Simulation summary

Task: estimate the rev-vdW-DF2 result for Al(N(CH3)2)2(EtCp) adsorbed on Al-terminated Ni2Al3(10-11) (remark: an adsorbate's ring lies on the surface, and has nearly left its metal).
Answer: shortest bond from adsorbate Al to surface Al 2.53 Å, shortest bond from adsorbate C to surface Al 2.10 Å, shortest bond from adsorbate N to surface Al 2.07 Å, longest C-C bond length within the adsorbate 1.58 Å, Al-C bond length within the adsorbate 2.04 Å and Al-N bond length within the adsorbate 1.98 Å